DFT-HSE06 predicts that Y3InO4Br2 (P4/mmm) has a calculated band gap of 1.9 eV.

HSE06+D3 predicts that Te3SeO8 (P-1) has a calculated band gap of 4.0 eV.

DFT-HSE06 gives TiFeCoAl (F4̄3m) a calculated band gap of 1.4 eV.

DFT-r2SCAN gives Y3Sc4Se8 (R-3m) a calculated band gap of 0.0 eV.

DFT-HSE06 gives Cs₂Sc(HPO₃)₂F (P3̄m1) a calculated band gap of 6.6 eV.

DFT-HSE06 gives Tl₄Si₂Te₅Se (P1̄) a calculated band gap of 1.0 eV.

an optimally tuned hybrid gives BC2P (Pna21) a calculated band gap of 2.9 eV.

DFT-HSE06 gives CuCd2GaS4 (Cm) a calculated band gap of 1.1 eV.